Relaxed structures from a DFT study of Mn substituting for Co at the Σ3 (112)[1-10] symmetric tilt grain boundary in fluorite CoSi2

They can include metastable forms and reference structures, such as a clean host or a free molecule. Learned potentials proposed many of the starting structures, and made any amorphous part.

A periodic cell (Co65MnSi132, net moment 2.1 μB), relaxed in r2SCAN with the first 27 atoms held:
198
Lattice="11.276 0 0 0 9.2068 0 0 0 24.1439" pbc="T T T"
Si 0.94 2.665 0.966
Si 4.698 2.665 0.966
Si 8.457 2.665 0.966
Co 0.94 4.941 1.145
Co 4.698 4.941 1.145
Co 8.457 4.941 1.145
Si 0.94 7.253 1.174
Si 4.698 7.253 1.174
Si 8.457 7.253 1.174
Si 0.94 2.049 22.768
Si 4.698 2.049 22.768
Si 8.457 2.049 22.768
Si 0.94 6.707 22.861
Si 4.698 6.707 22.861
Si 8.457 6.707 22.861
Co 0.94 4.336 22.952
Co 4.698 4.336 22.952
Co 8.457 4.336 22.952
Si 2.819 5.311 23.992
Si 6.578 5.311 23.992
Si 10.336 5.311 23.992
Co 2.819 7.699 24.004
Co 6.578 7.699 24.004
Co 10.336 7.699 24.004
Si 2.819 0.884 24.141
Si 6.578 0.884 24.141
Si 10.336 0.884 24.141
Co 2.818 1.856 1.999
Co 6.578 1.855 1.997
Co 10.337 1.856 1.999
Si 2.817 8.727 2.091
Si 6.577 8.726 2.091
Si 10.336 8.727 2.091
Si 2.819 4.184 2.207
Si 6.578 4.182 2.203
Si 10.337 4.184 2.206
Si 0.939 1.142 3.191
Si 4.697 1.139 3.184
Si 8.457 1.14 3.185
Co 0.938 8.063 3.247
Co 4.695 8.061 3.246
Co 8.457 8.062 3.246
Si 0.939 5.729 3.264
Si 4.696 5.727 3.263
Si 8.458 5.728 3.263
Si 2.817 2.642 4.244
Si 6.577 2.64 4.241
Si 10.337 2.643 4.244
Co 2.817 4.957 4.343
Co 6.577 4.955 4.336
Co 10.338 4.958 4.342
Si 6.576 7.267 4.345
Si 2.817 7.27 4.353
Si 10.336 7.271 4.353
Co 0.94 1.908 5.35
Co 4.698 1.901 5.338
Co 8.458 1.902 5.339
Si 0.939 4.214 5.425
Si 4.698 4.206 5.411
Si 8.457 4.207 5.411
Si 0.939 8.806 5.415
Si 4.696 8.802 5.412
Si 8.458 8.802 5.412
Si 2.82 1.14 6.428
Si 6.577 1.133 6.421
Si 10.335 1.14 6.429
Si 2.817 5.745 6.5
Si 6.576 5.744 6.492
Si 10.335 5.745 6.5
Co 2.817 8.046 6.528
Co 6.577 8.039 6.516
Co 10.337 8.046 6.529
Si 0.936 2.699 7.519
Si 4.701 2.695 7.503
Si 8.447 2.696 7.503
Co 0.938 5.008 7.608
Co 4.702 4.999 7.588
Co 8.45 5 7.588
Si 0.939 7.3 7.623
Si 4.697 7.289 7.615
Si 8.456 7.29 7.615
Co 2.83 1.927 8.585
Co 6.575 1.913 8.58
Co 10.319 1.928 8.586
Si 6.574 8.809 8.646
Si 2.825 4.217 8.653
Si 6.576 4.201 8.65
Si 10.327 4.217 8.654
Si 2.816 8.821 8.662
Si 10.332 8.821 8.662
Si 4.699 1.145 9.595
Si 8.45 1.145 9.596
Si 0.937 1.175 9.589
Si 4.713 5.679 9.745
Si 8.435 5.679 9.745
Si 0.936 5.697 9.758
Co 0.936 8.104 9.883
Co 4.701 8.086 9.859
Co 8.446 8.085 9.859
Si 2.823 7.199 10.714
Si 6.574 7.171 10.706
Si 10.325 7.199 10.714
Si 6.575 2.51 10.76
Si 2.846 2.556 10.778
Si 10.303 2.557 10.779
Co 2.858 4.922 10.863
Co 6.573 4.874 10.872
Co 10.29 4.922 10.864
Si 0.936 4.026 11.758
Co 4.734 1.441 11.894
Co 8.417 1.442 11.895
Mn 0.938 1.586 11.937
Si 4.707 3.858 11.93
Si 8.441 3.859 11.931
Si 0.937 8.26 12.122
Si 4.705 8.285 12.093
Si 8.444 8.286 12.093
Si 2.816 6.46 13.039
Si 6.573 6.512 13.038
Si 10.33 6.46 13.039
Si 6.575 1.931 13.235
Co 2.758 4.156 13.175
Co 6.575 4.249 13.22
Co 10.392 4.157 13.175
Si 2.902 1.869 13.258
Si 10.248 1.869 13.258
Co 0.935 7.282 14.097
Co 4.684 7.301 14.077
Co 8.462 7.301 14.077
Si 0.936 0.421 14.217
Si 4.712 0.426 14.185
Si 8.437 0.426 14.185
Si 0.937 4.978 14.291
Si 4.663 4.975 14.264
Si 8.486 4.975 14.264
Co 2.833 1.101 15.341
Co 6.574 1.126 15.313
Co 10.316 1.101 15.341
Si 2.814 3.436 15.335
Si 10.335 3.436 15.335
Si 6.575 3.463 15.336
Si 2.813 8.025 15.27
Si 6.575 8.031 15.262
Si 10.335 8.025 15.269
Si 0.937 6.53 16.34
Si 4.697 6.54 16.327
Si 8.454 6.54 16.327
Si 0.937 1.905 16.423
Si 4.702 1.922 16.429
Si 8.447 1.922 16.429
Co 0.936 4.215 16.418
Co 4.687 4.231 16.406
Co 8.462 4.23 16.406
Co 2.819 7.29 17.432
Co 6.575 7.297 17.423
Co 10.332 7.29 17.431
Si 2.82 0.388 17.507
Si 6.576 0.396 17.489
Si 10.332 0.389 17.507
Si 2.813 4.988 17.493
Si 6.575 4.991 17.483
Si 10.336 4.988 17.493
Si 0.937 8.064 18.517
Si 4.698 8.068 18.515
Si 8.453 8.069 18.515
Co 0.938 1.159 18.598
Co 4.7 1.165 18.598
Co 8.451 1.166 18.598
Si 0.939 3.459 18.585
Si 4.697 3.468 18.577
Si 8.456 3.468 18.576
Si 2.82 6.528 19.607
Si 6.577 6.531 19.601
Si 10.335 6.528 19.607
Si 2.818 1.933 19.682
Si 6.575 1.936 19.684
Si 10.332 1.933 19.682
Co 2.817 4.224 19.675
Co 6.577 4.227 19.67
Co 10.336 4.224 19.675
Si 0.94 0.41 20.736
Si 4.7 0.412 20.735
Si 8.457 0.412 20.735
Si 0.939 5.016 20.736
Si 4.698 5.017 20.734
Si 8.455 5.017 20.734
Co 0.941 7.308 20.687
Co 4.7 7.31 20.686
Co 8.457 7.31 20.686
Si 2.821 8.088 21.715
Si 6.579 8.089 21.715
Si 10.338 8.088 21.714
Si 2.82 3.562 21.838
Si 6.578 3.563 21.835
Si 10.336 3.562 21.838
Co 2.82 1.162 21.914
Co 6.578 1.164 21.914
Co 10.337 1.163 21.914

A periodic cell (Co65MnSi132, net moment 2.1 μB), relaxed in r2SCAN with the first 27 atoms held:
198
Lattice="11.276 0 0 0 9.2068 0 0 0 24.1439" pbc="T T T"
Si 0.94 2.665 0.966
Si 4.698 2.665 0.966
Si 8.457 2.665 0.966
Co 0.94 4.941 1.145
Co 4.698 4.941 1.145
Co 8.457 4.941 1.145
Si 0.94 7.253 1.174
Si 4.698 7.253 1.174
Si 8.457 7.253 1.174
Si 0.94 2.049 22.768
Si 4.698 2.049 22.768
Si 8.457 2.049 22.768
Si 0.94 6.707 22.861
Si 4.698 6.707 22.861
Si 8.457 6.707 22.861
Co 0.94 4.336 22.952
Co 4.698 4.336 22.952
Co 8.457 4.336 22.952
Si 2.819 5.311 23.992
Si 6.578 5.311 23.992
Si 10.336 5.311 23.992
Co 2.819 7.699 24.004
Co 6.578 7.699 24.004
Co 10.336 7.699 24.004
Si 2.819 0.884 24.141
Si 6.578 0.884 24.141
Si 10.336 0.884 24.141
Co 2.819 1.853 2.002
Co 6.576 1.852 2.002
Co 10.337 1.852 2.002
Si 2.818 8.725 2.092
Si 6.576 8.724 2.091
Si 10.336 8.724 2.091
Si 2.819 4.178 2.208
Si 6.577 4.176 2.205
Si 10.337 4.176 2.205
Si 0.94 1.135 3.199
Si 4.695 1.135 3.199
Si 8.456 1.134 3.192
Co 0.938 8.056 3.246
Co 4.696 8.056 3.246
Co 8.455 8.055 3.244
Si 0.94 5.72 3.264
Si 4.696 5.72 3.264
Si 8.456 5.719 3.265
Si 2.818 2.629 4.255
Si 6.573 2.627 4.255
Si 10.339 2.627 4.255
Co 2.818 4.946 4.344
Co 6.575 4.942 4.34
Co 10.338 4.942 4.34
Si 2.817 7.257 4.346
Si 6.575 7.254 4.341
Si 10.335 7.254 4.341
Co 0.945 1.889 5.364
Co 4.692 1.889 5.364
Co 8.456 1.885 5.354
Si 0.94 4.187 5.418
Si 4.697 4.186 5.418
Si 8.457 4.184 5.406
Si 0.94 8.793 5.414
Si 4.697 8.793 5.414
Si 8.456 8.79 5.411
Si 6.573 1.122 6.449
Si 10.338 1.122 6.449
Si 2.818 1.13 6.478
Si 2.817 5.727 6.506
Si 6.571 5.725 6.498
Si 10.339 5.726 6.498
Co 2.818 8.034 6.51
Co 6.577 8.025 6.507
Co 10.334 8.026 6.507
Si 8.454 2.661 7.528
Si 0.946 2.653 7.55
Si 4.685 2.653 7.55
Co 0.938 4.961 7.591
Co 4.697 4.961 7.591
Co 8.455 4.971 7.574
Si 0.94 7.261 7.587
Si 4.694 7.26 7.587
Si 8.455 7.269 7.599
Co 6.567 1.888 8.623
Co 10.341 1.888 8.624
Si 6.582 4.183 8.647
Si 10.328 4.184 8.647
Si 6.568 8.791 8.644
Si 10.338 8.792 8.644
Co 2.816 1.897 8.676
Si 2.817 4.194 8.67
Si 2.815 8.795 8.658
Si 8.454 1.125 9.628
Si 0.933 1.109 9.73
Si 4.699 1.108 9.728
Si 0.923 5.67 9.736
Si 4.707 5.669 9.736
Si 8.453 5.681 9.718
Co 0.927 8.023 9.801
Co 4.701 8.022 9.801
Co 8.452 8.067 9.828
Si 2.814 7.217 10.701
Si 6.577 7.183 10.693
Si 10.329 7.184 10.693
Si 2.816 2.522 10.847
Si 6.59 2.515 10.79
Si 10.316 2.516 10.791
Co 6.618 4.891 10.848
Co 10.286 4.891 10.848
Co 2.815 4.94 10.879
Si 0.863 4.028 11.779
Si 4.767 4.025 11.783
Co 8.453 1.475 11.924
Si 8.454 3.88 11.93
Co 4.713 1.647 12.015
Co 0.919 1.652 12.016
Si 0.932 8.431 12.022
Si 4.697 8.429 12.022
Si 8.453 8.315 12.066
Si 2.814 6.498 13.033
Si 6.575 6.536 13.026
Si 10.33 6.535 13.026
Mn 2.814 4.077 13.092
Co 6.562 4.257 13.215
Co 10.349 4.256 13.216
Si 2.816 1.751 13.266
Si 6.631 1.946 13.264
Si 10.274 1.946 13.264
Co 0.935 7.366 14.037
Co 4.693 7.364 14.037
Co 8.453 7.335 14.069
Si 0.905 0.463 14.202
Si 4.726 0.463 14.201
Si 8.454 0.455 14.171
Si 0.948 5.044 14.262
Si 4.683 5.04 14.261
Si 8.455 5.021 14.272
Si 2.816 8.033 15.247
Co 6.589 1.146 15.332
Co 10.318 1.146 15.333
Si 6.578 3.485 15.34
Si 10.331 3.485 15.341
Si 6.576 8.06 15.257
Si 10.331 8.06 15.256
Co 2.816 1.09 15.361
Si 2.817 3.431 15.367
Si 0.934 6.572 16.308
Si 4.699 6.572 16.308
Si 8.455 6.57 16.324
Si 0.933 1.936 16.431
Si 4.699 1.936 16.431
Si 8.454 1.952 16.438
Co 0.944 4.254 16.402
Co 4.69 4.254 16.403
Co 8.454 4.26 16.412
Co 2.817 7.313 17.413
Co 6.573 7.317 17.418
Co 10.336 7.317 17.417
Si 2.818 0.408 17.526
Si 6.578 0.415 17.5
Si 10.334 0.415 17.5
Si 2.817 5.014 17.49
Si 6.572 5.014 17.488
Si 10.337 5.014 17.488
Si 0.937 8.084 18.514
Si 4.697 8.084 18.514
Si 8.455 8.084 18.513
Co 0.935 1.183 18.601
Co 4.699 1.183 18.6
Co 8.455 1.182 18.602
Si 0.939 3.485 18.575
Si 4.697 3.485 18.576
Si 8.456 3.487 18.578
Si 2.819 6.546 19.597
Si 6.578 6.546 19.598
Si 10.336 6.547 19.598
Si 2.817 1.949 19.687
Si 6.577 1.95 19.686
Si 10.332 1.95 19.687
Co 2.818 4.241 19.669
Co 6.575 4.241 19.67
Co 10.338 4.241 19.669
Si 0.939 0.421 20.734
Si 4.7 0.421 20.734
Si 8.458 0.42 20.735
Si 0.939 5.028 20.737
Si 4.697 5.028 20.737
Si 8.456 5.027 20.735
Co 0.942 7.319 20.684
Co 4.699 7.319 20.684
Co 8.458 7.319 20.684
Si 2.821 8.094 21.715
Si 6.579 8.094 21.715
Si 10.338 8.095 21.715
Si 2.819 3.569 21.833
Si 6.578 3.569 21.834
Si 10.337 3.569 21.834
Co 2.819 1.167 21.913
Co 6.578 1.169 21.914
Co 10.337 1.169 21.914

A periodic cell (Co65MnSi132, net moment 0.9 μB), relaxed in r2SCAN with the first 27 atoms held:
198
Lattice="11.276 0 0 0 9.2068 0 0 0 24.1439" pbc="T T T"
Si 0.94 2.665 0.966
Si 4.698 2.665 0.966
Si 8.457 2.665 0.966
Co 0.94 4.941 1.145
Co 4.698 4.941 1.145
Co 8.457 4.941 1.145
Si 0.94 7.253 1.174
Si 4.698 7.253 1.174
Si 8.457 7.253 1.174
Si 0.94 2.049 22.768
Si 4.698 2.049 22.768
Si 8.457 2.049 22.768
Si 0.94 6.707 22.861
Si 4.698 6.707 22.861
Si 8.457 6.707 22.861
Co 0.94 4.336 22.952
Co 4.698 4.336 22.952
Co 8.457 4.336 22.952
Si 2.819 5.311 23.992
Si 6.578 5.311 23.992
Si 10.336 5.311 23.992
Co 2.819 7.699 24.004
Co 6.578 7.699 24.004
Co 10.336 7.699 24.004
Si 2.819 0.884 24.141
Si 6.578 0.884 24.141
Si 10.336 0.884 24.141
Co 2.82 1.853 1.998
Co 6.577 1.853 1.998
Co 10.336 1.852 1.998
Si 2.819 8.724 2.092
Si 6.577 8.724 2.091
Si 10.335 8.724 2.092
Si 2.82 4.178 2.207
Si 6.578 4.179 2.207
Si 10.336 4.178 2.207
Si 0.939 1.132 3.182
Si 4.699 1.133 3.186
Si 8.455 1.133 3.186
Co 0.939 8.054 3.247
Co 4.698 8.055 3.245
Co 8.455 8.055 3.245
Si 0.94 5.719 3.267
Si 4.699 5.719 3.266
Si 8.456 5.719 3.266
Si 2.822 2.628 4.245
Si 6.578 2.631 4.247
Si 10.334 2.628 4.245
Co 2.821 4.943 4.346
Co 6.578 4.946 4.346
Co 10.334 4.943 4.346
Si 2.818 7.253 4.343
Si 6.576 7.256 4.349
Si 10.334 7.252 4.343
Co 0.94 1.886 5.336
Co 4.702 1.884 5.344
Co 8.454 1.884 5.343
Si 0.94 4.191 5.411
Si 4.7 4.189 5.422
Si 8.455 4.189 5.422
Si 0.94 8.784 5.422
Si 4.704 8.786 5.415
Si 8.452 8.785 5.415
Si 2.82 1.115 6.425
Si 6.578 1.117 6.439
Si 10.335 1.115 6.425
Si 2.821 5.725 6.51
Si 6.578 5.72 6.511
Si 10.335 5.725 6.51
Co 2.825 8.021 6.509
Co 6.578 8.019 6.523
Co 10.331 8.02 6.509
Si 0.938 2.672 7.503
Si 4.716 2.664 7.516
Si 8.436 2.663 7.516
Co 0.94 4.971 7.595
Co 4.702 4.964 7.606
Co 8.454 4.963 7.606
Si 0.94 7.273 7.639
Si 4.696 7.257 7.618
Si 8.458 7.256 7.617
Co 2.838 1.912 8.575
Co 6.576 1.878 8.615
Co 10.315 1.911 8.575
Si 2.831 8.79 8.645
Si 10.32 8.789 8.645
Si 2.815 4.195 8.668
Si 6.577 4.176 8.672
Si 10.341 4.194 8.668
Si 6.575 8.778 8.658
Si 0.939 1.164 9.548
Si 4.692 1.106 9.636
Si 8.46 1.106 9.636
Si 4.689 5.631 9.775
Si 8.462 5.63 9.775
Si 0.938 5.68 9.762
Co 8.446 8.031 9.85
Co 4.703 8.032 9.85
Mn 0.937 8.13 9.908
Si 2.821 7.141 10.717
Si 6.575 7.148 10.708
Si 10.328 7.142 10.716
Si 2.824 2.491 10.763
Si 6.577 2.491 10.79
Si 10.329 2.49 10.763
Co 2.803 4.848 10.894
Co 10.348 4.848 10.894
Co 6.575 4.862 10.887
Co 0.939 1.376 11.841
Co 4.681 1.504 11.926
Co 8.474 1.505 11.927
Si 4.7 3.882 11.925
Si 8.452 3.883 11.924
Si 0.938 3.779 11.972
Si 0.937 8.227 12.132
Si 4.698 8.317 12.079
Si 8.453 8.318 12.078
Si 2.824 6.495 13.064
Si 6.574 6.534 13.05
Si 10.325 6.496 13.064
Si 2.774 1.924 13.22
Si 6.576 1.947 13.237
Si 10.379 1.925 13.221
Co 2.824 4.232 13.231
Co 10.329 4.233 13.231
Co 6.577 4.262 13.231
Co 0.936 7.309 14.112
Co 4.697 7.352 14.085
Co 8.452 7.353 14.084
Si 0.938 0.443 14.174
Si 4.693 0.481 14.164
Si 8.459 0.482 14.164
Si 0.938 4.99 14.289
Si 4.696 5.022 14.286
Si 8.456 5.022 14.286
Co 2.809 1.141 15.31
Co 6.575 1.149 15.315
Co 10.343 1.141 15.31
Si 2.819 3.47 15.348
Si 6.576 3.48 15.345
Si 10.333 3.47 15.348
Si 2.818 8.059 15.277
Si 6.576 8.072 15.27
Si 10.334 8.06 15.277
Si 0.938 6.555 16.347
Si 4.696 6.57 16.332
Si 8.455 6.571 16.332
Si 0.938 1.936 16.422
Si 4.693 1.942 16.415
Si 8.459 1.943 16.415
Co 0.938 4.242 16.428
Co 4.697 4.255 16.425
Co 8.455 4.256 16.425
Co 2.819 7.314 17.437
Co 6.576 7.318 17.429
Co 10.333 7.314 17.436
Si 2.818 0.412 17.485
Si 6.577 0.417 17.485
Si 10.335 0.412 17.485
Si 2.816 5.012 17.497
Si 6.576 5.016 17.498
Si 10.336 5.012 17.498
Si 0.938 8.084 18.518
Si 4.698 8.087 18.518
Si 8.454 8.087 18.518
Co 0.938 1.177 18.593
Co 4.696 1.181 18.589
Co 8.457 1.181 18.589
Si 0.939 3.477 18.589
Si 4.698 3.481 18.584
Si 8.456 3.481 18.584
Si 2.82 6.542 19.609
Si 6.578 6.545 19.605
Si 10.336 6.542 19.608
Si 2.817 1.944 19.68
Si 6.576 1.947 19.678
Si 10.335 1.945 19.681
Co 2.819 4.236 19.677
Co 6.577 4.239 19.676
Co 10.335 4.237 19.677
Si 0.94 0.42 20.731
Si 4.699 0.422 20.728
Si 8.458 0.423 20.728
Si 0.939 5.025 20.738
Si 4.698 5.027 20.739
Si 8.456 5.027 20.738
Co 0.941 7.318 20.689
Co 4.7 7.32 20.688
Co 8.457 7.321 20.688
Si 2.821 8.096 21.717
Si 6.579 8.097 21.717
Si 10.338 8.096 21.717
Si 2.82 3.567 21.837
Si 6.578 3.568 21.837
Si 10.336 3.567 21.838
Co 2.82 1.169 21.911
Co 6.578 1.171 21.909
Co 10.337 1.169 21.911

A periodic cell (Co65MnSi132, net moment 1.8 μB), relaxed in r2SCAN with the first 27 atoms held:
198
Lattice="11.276 0 0 0 9.2068 0 0 0 24.1439" pbc="T T T"
Si 0.94 2.665 0.966
Si 4.698 2.665 0.966
Si 8.457 2.665 0.966
Co 0.94 4.941 1.145
Co 4.698 4.941 1.145
Co 8.457 4.941 1.145
Si 0.94 7.253 1.174
Si 4.698 7.253 1.174
Si 8.457 7.253 1.174
Si 0.94 2.049 22.768
Si 4.698 2.049 22.768
Si 8.457 2.049 22.768
Si 0.94 6.707 22.861
Si 4.698 6.707 22.861
Si 8.457 6.707 22.861
Co 0.94 4.336 22.952
Co 4.698 4.336 22.952
Co 8.457 4.336 22.952
Si 2.819 5.311 23.992
Si 6.578 5.311 23.992
Si 10.336 5.311 23.992
Co 2.819 7.699 24.004
Co 6.578 7.699 24.004
Co 10.336 7.699 24.004
Si 2.819 0.884 24.141
Si 6.578 0.884 24.141
Si 10.336 0.884 24.141
Co 2.819 1.849 1.999
Co 6.577 1.849 1.999
Co 10.336 1.849 1.999
Si 2.818 8.72 2.091
Si 6.577 8.721 2.091
Si 10.335 8.721 2.091
Si 2.819 4.173 2.205
Si 6.578 4.173 2.205
Si 10.337 4.173 2.205
Si 0.939 1.126 3.187
Si 4.697 1.126 3.187
Si 8.456 1.126 3.186
Co 0.938 8.048 3.244
Co 4.697 8.049 3.244
Co 8.456 8.049 3.244
Si 0.939 5.712 3.266
Si 4.698 5.712 3.266
Si 8.456 5.712 3.266
Si 2.818 2.617 4.249
Si 6.577 2.617 4.249
Si 10.336 2.617 4.249
Co 2.819 4.932 4.343
Co 6.577 4.932 4.342
Co 10.336 4.932 4.342
Si 2.817 7.242 4.34
Si 6.576 7.242 4.34
Si 10.335 7.242 4.34
Co 0.94 1.87 5.349
Co 4.698 1.87 5.349
Co 8.457 1.87 5.348
Si 0.94 4.17 5.415
Si 4.699 4.171 5.415
Si 8.457 4.171 5.414
Si 0.939 8.772 5.413
Si 4.698 8.772 5.413
Si 8.457 8.773 5.413
Si 2.818 1.1 6.438
Si 6.577 1.1 6.437
Si 10.336 1.099 6.437
Si 2.818 5.702 6.506
Si 6.576 5.702 6.505
Si 10.335 5.702 6.505
Co 2.818 8.003 6.508
Co 6.578 8.003 6.508
Co 10.335 8.003 6.507
Si 0.937 2.636 7.527
Si 4.694 2.636 7.527
Si 8.454 2.637 7.525
Co 0.939 4.941 7.595
Co 4.697 4.941 7.595
Co 8.456 4.943 7.594
Si 0.938 7.234 7.592
Si 4.697 7.234 7.592
Si 8.456 7.236 7.595
Co 2.816 1.862 8.611
Co 6.575 1.862 8.61
Co 10.334 1.862 8.61
Si 2.816 8.761 8.644
Si 6.575 8.762 8.643
Si 10.332 8.762 8.643
Si 2.818 4.155 8.661
Si 6.577 4.156 8.66
Si 10.335 4.156 8.659
Si 0.938 1.085 9.642
Si 4.696 1.085 9.643
Si 8.454 1.089 9.641
Si 0.935 5.614 9.756
Si 4.696 5.613 9.756
Si 8.454 5.618 9.752
Co 0.933 8.007 9.812
Co 4.696 8.006 9.812
Co 8.453 8.015 9.819
Si 2.815 7.14 10.675
Si 6.576 7.14 10.678
Si 10.33 7.14 10.678
Si 2.816 2.479 10.787
Si 6.577 2.484 10.781
Si 10.332 2.484 10.78
Co 2.815 4.852 10.874
Co 6.578 4.854 10.873
Co 10.329 4.854 10.873
Co 0.931 1.505 11.92
Co 4.703 1.506 11.921
Co 8.455 1.497 11.93
Si 0.933 3.883 11.908
Si 4.699 3.883 11.908
Si 8.455 3.881 11.912
Si 0.935 8.308 12.035
Si 4.697 8.308 12.034
Si 8.453 8.315 12.049
Si 2.814 6.511 13.007
Si 6.584 6.521 13.013
Si 10.321 6.521 13.013
Si 2.816 1.922 13.248
Si 6.584 1.947 13.242
Si 10.325 1.948 13.243
Co 2.817 4.243 13.212
Co 6.578 4.251 13.211
Co 10.333 4.252 13.212
Co 0.92 7.326 14.037
Co 4.709 7.326 14.036
Si 0.906 0.463 14.117
Si 4.726 0.464 14.115
Co 8.453 7.343 14.055
Si 8.454 0.469 14.155
Si 0.934 5.01 14.273
Si 4.7 5.011 14.273
Si 8.455 5.019 14.275
Si 2.816 7.961 15.185
Si 6.578 8.062 15.248
Si 10.33 8.061 15.248
Co 6.584 1.141 15.318
Co 10.324 1.141 15.318
Si 2.817 3.49 15.341
Si 6.575 3.486 15.335
Si 10.333 3.486 15.336
Mn 2.817 1.078 15.392
Si 0.928 6.58 16.311
Si 4.704 6.581 16.311
Si 8.454 6.579 16.314
Si 0.894 1.98 16.449
Si 4.739 1.982 16.449
Si 8.454 1.952 16.423
Co 0.935 4.279 16.423
Co 4.699 4.281 16.423
Co 8.454 4.262 16.416
Co 6.577 7.329 17.415
Co 10.333 7.329 17.415
Co 2.816 7.364 17.393
Si 6.582 0.426 17.496
Si 10.329 0.426 17.496
Si 2.816 5.046 17.492
Si 6.581 5.027 17.497
Si 10.329 5.027 17.497
Si 2.818 0.441 17.63
Si 0.926 8.098 18.519
Si 4.707 8.098 18.518
Si 8.455 8.097 18.513
Co 0.917 1.203 18.624
Co 4.717 1.203 18.624
Co 8.455 1.194 18.596
Si 0.936 3.504 18.587
Si 4.701 3.504 18.587
Si 8.456 3.495 18.583
Si 2.819 6.569 19.585
Si 6.578 6.559 19.598
Si 10.336 6.558 19.598
Si 2.817 1.974 19.703
Si 6.589 1.966 19.696
Si 10.321 1.965 19.695
Co 2.818 4.265 19.671
Co 6.579 4.255 19.678
Co 10.333 4.255 19.678
Si 0.935 0.427 20.744
Si 4.704 0.427 20.744
Si 8.458 0.426 20.732
Si 0.937 5.038 20.741
Si 4.699 5.038 20.741
Si 8.456 5.037 20.742
Co 0.943 7.327 20.683
Co 4.697 7.327 20.683
Co 8.458 7.328 20.685
Si 2.821 8.099 21.72
Si 6.579 8.099 21.718
Si 10.338 8.099 21.718
Si 2.82 3.578 21.835
Si 6.578 3.573 21.838
Si 10.337 3.573 21.838
Co 2.819 1.173 21.912
Co 6.58 1.173 21.915
Co 10.335 1.173 21.915
